Simulation summary

According to RPBE on r2SCAN geometries, cobalt at the nitrogen position in Mo2N (space group No. 141) (remark: not checked against measurements; the host's order may not be its lowest; the perfect host can distort, which makes this less sure; the ideal crystal is unstable in this method) has a solution energy of Co relative to bulk Co and N2 of 3.30 eV.